First-principles data

Within r2SCAN on HSE06 geometries, F replacing O adjacent to Y replacing Zr in zircon (ZrSiO4) (charge +1, spin 1/2, about C1 symmetry, nucleus: O with 1 Si at 1.67 Å, 1 Zr at 2.20 Å and 1 Y at 2.62 Å, with the most spin) is found to have a C_Q(¹⁷O) of -6.71 MHz and an integrated spin magnetization in the atom's Voronoi volume of 0.437 electrons.
Ga replacing Al adjacent to a vacancy on the O sublattice in θ-Al2O3 (charge +1, spin 1/2, on the Al site with 4 O at a mean 1.77 Å and the O site with 3 Al at a mean 1.83 Å, about Cs symmetry, nucleus: O with 1 Ga at 1.87 Å and 3 Al at 1.92 to 1.97 Å, 1.87 Å from the atom with the most spin) was studied in r2SCAN on HSE06 geometries (remark: this charge is never the stable one), where its C_Q(¹⁷O) equals -2.80 MHz and its integrated spin magnetization in the atom's Voronoi volume equals 0.035 electrons.
Y on Zr's site next to Y on Zr's site in HfZrO4 (space group Pc) (polar orthorhombic phase, Hf and Zr in alternate (001) planes, charge -1, spin 1/2, about C1 symmetry, nucleus: O with 2 Hf at 2.10 to 2.17 Å, 1 O at 2.38 Å and 1 Y at 2.40 Å, with the most spin) was studied in r2SCAN on HSE06 geometries (remark: this charge is never the stable one), where its C_Q(¹⁷O) equals -9.79 MHz and its integrated spin magnetization in the atom's Voronoi volume equals 0.591 electrons.
C replacing O adjacent to Y replacing Hf in monoclinic HfO2 (charge 0, spin 1/2, on the O site with 3 Hf at a mean 2.08 Å, about C1 symmetry, nucleus: O with 3 Hf at 2.04 to 2.13 Å, 2.71 Å from the atom with the most spin) was studied in HSE06 hybrid DFT (remark: the sign means little, as η is near 1), where its C_Q(¹⁷O) equals -0.78 MHz and its asymmetry of the EFG tensor equals 0.96.
Within r2SCAN on HSE06 geometries, B replacing Si adjacent to Na at an interstitial site in low quartz (SiO2) (charge +1, spin 1/2, about C1 symmetry, nucleus: O with 1 B at 1.36 Å and 1 Si at 1.61 Å, 2.8 Å from the atom with the most spin) (remark: not fully relaxed) is found to have a C_Q(¹⁷O) of -5.99 MHz and an integrated spin magnetization in the atom's Voronoi volume of 0.025 electrons.
Al on Si's site next to Y on Hf's site in HfSiO4 (space group I41/amd) (charge -1, spin 1/2, about Cs symmetry, nucleus: O with 1 Al at 1.79 Å, 1 Hf at 2.26 Å and 1 Y at 2.28 Å, with the most spin) was studied in r2SCAN on HSE06 geometries, where its C_Q(¹⁷O) equals -12.9 MHz and its integrated spin magnetization in the atom's Voronoi volume equals 0.740 electrons.
Within PBEsol on HSE06 geometries, Pb on Zr's site in monoclinic ZrO2 (space group P21/c) (charge -1, spin 1/2, about C1 symmetry, nucleus: O with 2 Zr at 2.03 to 2.06 Å and 1 Pb at 2.30 Å, 2.3 Å from the atom with the most spin) (remark: this charge is never the stable one; the sign means little, as η is near 1) is found to have a C_Q(¹⁷O) of 0.85 MHz.